When the potassium gold chloride K₄AuCl₃ [Pm3̄m] is calculated with DFT (PBEsol), the static dielectric constant is 5.9.
When rhombohedral lanthanum cobalt oxide is calculated with DFT-LDA, the density of states within about 0.2 eV of the Fermi level is 0.698 states/eV per atom.
When ZnAl2SnBi4 [I-42m] is calculated with DFT (r2SCAN), the volume is 33.5 Å³ per atom.
When intermetallic ZrTi₄Mn [P1̄] is calculated with r2SCAN+rVV10, the density of states within about 0.4 eV of the Fermi level is 0.875 states/eV per atom.
We ran DFT-LDA on SrMgIn2 [Fm-3m] and found that its volume is 25.5 Å³ per atom.
We ran MACE-MPA-0 (machine-learned potential) on the iridium antimonide IrSb [P6₃/mmc] (+3.6% strain along the [11̄00] axis, no transverse cell relaxation) and found that its energy relative to the unstrained cell is 20.64 meV/atom and its uniaxial stress, positive in tension is 8.963 GPa.
When ordered Mg₀.₅Cd₀.₂₅Zn₀.₂₅Te [Pmm2] is calculated with WC, the hole mass (harmonic mean over directions) is 0.290 m_e and the energy of mixing from Cd3ZnTe4 and Mg3ZnTe4 in the Pmm2 structure is 0.669 meV/atom.
We ran DFT (PBEsol) on the yttrium indium gallium nitride YInGa₂N₄ [P3m1] and found that its volume is 14.0 Å³ per atom.
When the strontium magnesium platinum germanide SrMg₂PtGe [I4mm] is calculated with DFT-LDA, the density of states within about 0.2 eV of the Fermi level is 0.463 states/eV per atom.
We ran DFT (PBEsol) on CaMg2CdO4 [Cmmm] (-3% biaxial strain in the (001) plane) and found that its volume is 11.1 Å³ per atom.
When WNi2 [Immm] is calculated with DFT-LDA, the formation energy is -0.14 eV per atom.
We ran DFT (r2SCAN) on the cesium potassium palladium bromide CsKPdBr₄ [I4̄m2] and found that its formation energy is -1.46 eV per atom.
We ran hybrid DFT (HSE06) on PbGa₂S₂Se₂ [Cccm] and found that its density is 5.348 g/cm³, its mean distance to the nearest neighbour is 2.446 Å, its lattice constant a is 6.177 Å, its lattice constant b is 10.61 Å, its lattice constant c is 10.78 Å and its mean distance from the Pb site to its 8 nearest neighbours is 3.182 Å.
When LaZnAl [Imm2] (-2% biaxial strain in the (001) plane) is calculated with DFT (r2SCAN) (remark: without LO-TO splitting), the highest zone-center phonon frequency is 277 cm⁻¹.
We ran MACE-MPA-0 (machine-learned potential) on cubic niobium stannide (ε_[111] = -1%, uniaxial) and found that its lowest optical phonon at the zone centre (negative if imaginary) is 77.82 cm⁻¹.
When ordered Al₀.₂₅In₀.₇₅P₀.₇₅Sb₀.₂₅ [Pm] is calculated with DFT (r2SCAN) (remark: without LO-TO splitting), the highest zone-center phonon frequency is 417 cm⁻¹.
When ordered In₀.₄Al₀.₆P₀.₈Sb₀.₂ [R3m] ((112̄0) biaxial strain, ε = +2%) is calculated with DSH, the computed smallest direct gap is 0.956 eV.
When MgLi₂SiTe₄ [I4̄2m] (ε_[100] = +2%, uniaxial) is calculated with DFT (PBEsol), the lowest optical phonon at the zone centre (negative if imaginary) is 42.23 cm⁻¹, the mean electronic relative permittivity is 6.535 and the long-wavelength refractive index (mean over directions) is 2.556.
When the tin iridium fluoride SnIrF₆ [R3̄] (fixed PbIrF₆ cell) is calculated with DFT (r2SCAN), the net magnetic moment is 0.12 μB per atom.
We ran DFT (r2SCAN) on the titanium tantalum carbide TiTa₂C₃ [Immm] (fixed HfTa₂C₃ cell) and found that its lowest optical phonon at the zone centre (negative if imaginary) is 112.4 cm⁻¹.
We ran SOGGA on BaInO3 [Pm-3m] and found that its density of states within about 0.4 eV of the Fermi level is 0.870 states/eV per atom.
When the silver cobalt tin sulfide Ag₂CoSnS₄ [I4̄2m] ((100) biaxial strain, ε = -1.6%) is calculated with vdW-DF, the net magnetic moment is 0.00 μB per atom.
We ran HSE06+BSE on Mg₂OS [Pmmn] ((001) biaxial strain, ε = -0.8%) and found that its refractive index at 589 nm with excitons is 2.287.
When VWGe₂Si₂ [P4mm] is calculated with MS-PBEl, the formation energy is -0.22 eV per atom.